DFT results

AgI2 (space group P-6m2) by DFT (PBE) -> volumetric mass density 5.42 g cm⁻³, energy above the convex hull of competing phases 53 meV/atom, atomization energy per atom 1.85 eV per atom
AsFe3 (space group Pm-3m) by r2SCAN meta-GGA -> volumetric mass density 7.89 g cm⁻³, energy above the convex hull of competing phases 7 meV/atom, atomization energy per atom 4.27 eV per atom, DOS at the Fermi level 0.39 per eV per atom
OsBi2Sb2Br2 (space group I4/m) by DFT (PBE) -> volumetric mass density 6.80 g cm⁻³, energy above the convex hull of competing phases 66 meV/atom, atomization energy per atom 3.32 eV per atom
B5CeRu6 (space group P-6) by r2SCAN meta-GGA -> volumetric mass density 9.44 g cm⁻³, atomization energy per atom 6.34 eV per atom, DOS at the Fermi level 0.542 per eV per atom
NiPd (space group P4/nmm) by r2SCAN meta-GGA -> volumetric mass density 10.67 g cm⁻³, energy above the convex hull of competing phases 21 meV/atom, atomization energy per atom 4.37 eV per atom, DOS at the Fermi level 0.73 per eV per atom
hieratite (F6K2Si) by r2SCAN meta-GGA -> volumetric mass density 2.82 g cm⁻³, energy above the convex hull of competing phases -73 meV/atom, atomization energy per atom 4.71 eV per atom [observed: density 2.666 g/cm³ (cubic, 290 K)]
AlNaNi2O6 (space group C2/m) by r²SCAN+rVV10 -> volumetric mass density 4.03 g cm⁻³, atomization energy per atom 4.91 eV per atom
Be2MnPt (space group F-43m) by r2SCAN meta-GGA -> volumetric mass density 9.46 g cm⁻³, energy above the convex hull of competing phases 263 meV/atom, atomization energy per atom 4.43 eV per atom, DOS at the Fermi level 0.40 per eV per atom
Pt5Sn (space group Cmmm) by DFT (PBE) -> volumetric mass density 18.51 g cm⁻³, energy above the convex hull of competing phases 31 meV/atom, atomization energy per atom 5.36 eV per atom, DOS at the Fermi level 0.92 per eV per atom
cubic Na3SbSe4 (space group I-43m) by r²SCAN+rVV10 -> volumetric mass density 4.11 g cm⁻³, energy above the convex hull of competing phases -3 meV/atom, atomization energy per atom 3.00 eV per atom
NiPPd (space group P-62m) by r2SCAN meta-GGA -> volumetric mass density 8.70 g cm⁻³, energy above the convex hull of competing phases 47 meV/atom, atomization energy per atom 4.51 eV per atom, DOS at the Fermi level 0.62 per eV per atom
Cl11Co2Tl6 (space group P1) by r²SCAN+U -> volumetric mass density 5.34 g cm⁻³